According to r2SCAN+U shifted to the HSE06 gap, BiCo3O8 (C2/m) has a refractive index at long wavelengths of 2.65, an electronic permittivity of 7.00, a refractive index at 589 nm of 2.99, a birefringence at long wavelengths of 0.069, a birefringence at 589 nm of 0.055 and an onset of direct absorption at 1 per μm of 2.47 eV.